DFT results

With HSE06, we obtain for a sheet of InCl3 a mean in-plane Young's modulus of the sheet of 19.41 N/m.
Calculations on a two-dimensional crystal of chromium(III) chloride with SevenNet-l3i5 (machine-learned potential) yield a mean in-plane Young's modulus of the sheet of 35.51 N/m.